{"compound": "a-InGaZnO4 at a low density of 5.53 g/cm³", "system": "Ga atom (bonded to 4 O at 1.82 to 1.87 Å) (the lower in coupling of 2 such), pristine, quenched model 2", "method": "DFT (r2SCAN)", "remark": "such values missed their lab check; a learned potential made the glass; the sign means little, as η is near 1", "⁷¹Ga QCC (C_Q) [MHz]": -18.6, "electric-field-gradient (EFG) asymmetry η": 0.90}
{"compound": "gas-phase reaction SiH3(NEt2) → SiH3(NHEt) + C2H4", "method": "r2SCAN-D4//PBE0-D3(BJ)", "remark": "not checked against measurements", "one-step activation enthalpy at 298 K [kJ mol⁻¹]": 273.3}
{"compound": "gas-phase reaction MnCp(CO)2(OH2) → MnCp(CO)2 + H2O", "method": "a collision-limit estimate on PBE0-D3(BJ)", "remark": "not checked against measurements; a ground state's spin is unsure; at the collision or kT/h limit", "maximum possible log10 k∞ at 200 °C, k∞ in s⁻¹": 13.0, "maximum possible log10 k∞ at 300 °C, k∞ in s⁻¹": 13.1, "maximum possible log10 k∞ at 400 °C, k∞ in s⁻¹": 13.1}
{"compound": "gas-phase dissociative electron attachment e⁻ + SiMe2(nBu) → SiMe2 + nBu⁻", "method": "PBE0-D3(BJ)//ωB97X-D3(BJ)", "remark": "not checked against measurements", "reaction threshold energy from thermochemistry at 0 K [eV]": 2.83}
{"compound": "c-Si", "system": "substitutional Re dopant, most stable configuration of each charge state", "method": "DFT (r2SCAN)", "elastic dipole P at charge -1, Fermi level at the valence band maximum, with Pij = P δij (positive for expansion of the host) [eV]": 0.2}
{"compound": "an O vacancy with added NH near the interface of amorphous Al2O3 on amorphous InGaZnO4", "system": "0.7 Å into the amorphous InGaZnO4 from interface 2", "method": "hybrid DFT (HSE06)", "remark": "one site in one model; a lower structure may be missing; not checked against measurements", "NH binding energy in the n-type limit (εF at the CBM of amorphous InGaZnO4, isolated-radical reference, positive means bound) [eV]": 4.87}
{"compound": "H2O adsorbed on Ge(110), with one H on each top Ge atom", "system": "coverage 0.74 per nm², intact", "method": "r2SCAN+rVV10", "Bader charge on the adsorbate (net, positive for electron loss) [e]": -0.01, "vacuum-level change caused by the adsorbate [eV]": -0.01}
{"compound": "antipolar orthorhombic (Pbca) Hf0.5Zr0.5O2 with In on 12.5% of the cation sites and compensating vacancies on 3.12% of the O sites", "system": "stress-free, one quasi-random Hf14Zr14In4O62 cell", "method": "r2SCAN+rVV10", "remark": "not checked against measurements", "energy relative to the polar orthorhombic Pca2_1 phase [meV per formula unit]": -13.1}